crystal & space group & system & method & substitutional energy [eV] \\
\hline
monoclinic In$_3$GaS$_4$Te$_2$ & Cm, monoclinic & substitutional As impurity at the S site (site 4 of 4), 1 out of 12 & DFT (PBEsol) & 1.5 \\